With hybrid DFT (HSE06), we obtain for GaInMo$_{2}$O$_{8}$ in #5 a largest spin moment on one atom of 0.858 μB.

With DFT-PBEsol, we obtain for the (010) surface of GdF3 in Pnma (3.5 Å film) a largest spin moment on one atom of 6.860 μB.

With hybrid DFT (HSE06), we obtain for In$_{11}$ZnAs$_{10}$Sb$_{2}$ in #42 (remark: doubtful) a largest spin moment on one atom of 0.000 μB.

Calculations on UV2O6 in C2/m with DFT (r2SCAN) yield a largest spin moment on one atom of 1.385 μB.

Calculations on Cd substituting for Ir in Cs2KIrF6 in Fm-3m (1 in 4) with DFT (r2SCAN) (remark: doubtful: the run may have ended in a false, metastable or unconverged electronic or spin state) yield a largest spin moment on one atom of 0.206 μB.

With CAM-B3LYP, we obtain for a neutral Sb vacancy in CsKAgSb in P21/m (32-atom cell) a largest spin moment on one atom of 0.039 μB.

With PBEsol+U, we obtain for AuCrF$_{6}$ in #148 a largest spin moment on one atom of 2.569 μB.

Calculations on the fergusonite gadolinium niobate(010) surface (thickness t = 16.5 Å) with DFT-PBEsol yield a largest spin moment on one atom of 6.873 μB.